Q: What does r2SCAN+rVV10 give for K4MnCl6 (Im-3m, no. 229)?
A: The largest spin moment on one atom is 4.567 μB.